ωB97M-V/SMD//B3LYP-D4 predicts that the first intermediate in the aqueous cleavage of the Si-N bond of Si(NH2)2-NH in the ring Si(NH2)2NH(SiH2NH)3 (a cluster model of silicon nitride) by F⁻ (3 further explicit waters, etchant at 1 mol/L, associative path; at this point: adduct) has a Si-N Wiberg bond order (bond to the leaving group) of 0.74, an intrinsic atomic orbital charge on the central Si of 1.72 e, an intrinsic atomic orbital charge on the leaving N of -1.18 e and a Si-F Wiberg bond order (new bond) of 0.26.

HISS gives a substitutional Co impurity at the Al site (Co_Al) in Al1 N1 (net magnetization 5 μB (q = +1), 4 μB (q = 0)) (remark: such barriers missed their lab check, and real ones can be far lower) a classical capture barrier from the configuration-coordinate curves (hole capture at charge 0) of 0.00 eV and a Marcus capture barrier (hole capture at charge 0) of 0.00 eV.

HSE06 on r2SCAN+rVV10 geometries gives an α-In2Se3-type monolayer of Al2Se2Te (Se-Al-Te-Al-Se from the bottom) (uniform polarization reversal at fixed lattice) (remark: not checked against measurements; not at this method's own saddle) a switching barrier of 58.91 meV per 5-atom cell.

rev-vdW-DF2 predicts that atomic silicon on Rh(110) (Si coverage 1.6 atoms/nm², lowest-energy site) has a largest displacement of a host atom of 0.12 Å and a strain energy of the host lattice of 0.15 eV.

r2SCAN predicts that a single Cl atom inserted into amorphous Ta50Si20N30 (in one cell, at the highest saddle of the easiest endless path, with nearby atoms Ta 2.24, Si 2.40, Ta 2.41, N 2.51, Ta 2.54 Å away, without zero-point energy) (remark: not checked against measurements; for H in metallic glasses such barriers are mostly above the measured ones; a learned potential made the glass) has an activation energy of permeation (per atom, from Cl2 gas) of 4.28 eV.

r2SCAN+rVV10 gives an unsupported (100) nanosheet of 8 cation layers taken from cubic rock-salt GaN (Fm-3m) (2 adsorbed H2O per face in a 2×2 cell (36 Å²)) (remark: not checked against measurements; it may have no barrier to the lower form; only metastable) a spacing between cation layers 1 and 2 (counted from the surface, mean of both faces) of 2.502 Å, a spacing between cation layers 2 and 3 (counted from the surface, mean of both faces) of 2.107 Å, a spacing between cation layers 3 and 4 (counted from the surface, mean of both faces) of 2.103 Å and a spacing between cation layers 4 and 5 (counted from the surface, mean of both faces) of 2.109 Å.

PBEsol ΔSCF on r2SCAN+rVV10 geometries gives an F atom (bonded to Mo; F-Mo 1.86 Å) of intact adsorbed MoF6 on hydroxylated β-Ga2O3(010) surface with 5.8 terminal and 5.8 bridging OH groups per nm² (surface concentration Γ = 0.73 nm⁻²) (remark: not checked against measurements; at best metastable, as a reacted form is lower; a bond of the surface opens; less sure, as electrons probably drifted into a level that the hole pulls down) a core-level F 1s binding-energy shift (relative to F bonded to Mo in gaseous MoF6) of -3.17 eV.

r2SCAN ΔSCF on r2SCAN+rVV10 geometries predicts that a Pt atom (in C9H15Pt; bonded to 8 C) of the adsorbed product of the step Pt(MeCp)Me3 → C9H15Pt* + H* (Pt(MeCp)Me3 dissociates at a C-H bond of the ring's methyl) on bare Pt(111) (coverage 0.94 per nm²) (remark: not checked against measurements; the program warned about the relaxation's electronic state; the product may have lower forms; less sure for a transition metal in a compound) has an initial-state part of the Pt 4f7/2 shift (relative to Pt bonded to 8 C in gaseous Pt(MeCp)Me3, after adding the adsorbate-free surface's work function) of 2.34 eV.

PBEsol on r2SCAN geometries gives an extra W atom in amorphous Al3O3N (Fermi level at mid-gap) (remark: not checked against measurements; a learned potential made the glass; a higher charge may be more stable) a most stable charge state of 3 e.

r2SCAN gives an O atom (of a hydroxyl; neighbours Zn at 1.98 Å (which has 4 O), Zn at 2.02 Å (4 O), Zn at 2.03 Å (4 O); H at 1.008 Å; 1.01 Å from the defect) at interstitial H (charge +1; as a hydroxyl; nearest metals Zn at 2.4 Å, Zn at 2.5 Å, Zn at 2.5 Å, Zn at 2.6 Å and Zn at 2.6 Å) in Ga-Zn-O in the amorphous phase (Ga:Zn at. ratio 1:5) (remark: not checked against measurements; a learned potential made the glass; without the cell's charged background, about 0.2 eV higher per unit of positive charge; with the core hole its sign may differ) an initial-state O 1s binding-energy shift (relative to its element's mean in the defect-free film) of 0.59 eV and an initial-state O 1s binding-energy shift (relative to the same atom without the defect) of 1.51 eV.

PBEsol predicts that the band of the wag of NH2 bonded to Si (3 modes per cell) at the reacting site before the step N-H* + SiMe3(NMe2) → N-SiMe3* + HNMe2 on silicon (100)-(2×1) surface with one NH2 group and one hydrogen atom per dimer and the groups lined up on one side of the row (1.2 nm² per periodic cell) (remark: not checked against measurements) has an infrared intensity (per cell, field normal to the surface) of 150 km/mol.

HSE06 on r2SCAN geometries predicts that Si3Ge (space group P-4m2) in which Bi replaces 1.04% of the Si atoms (3.8×10²⁰ cm⁻³) (ordered alloy, periodic neutral dopants, 2Si+2Ge neighbor site, undoped r2SCAN lattice parameters, site sym. mm2, w/o SOC) (remark: this method missed its lab check; another form is close in energy, and other methods may prefer it) has an optical effective mass (undoped host with as many electrons in rigid bands) of 0.422 m_e and a unscreened plasma energy (undoped host with as many electrons in rigid bands) of 1.11 eV.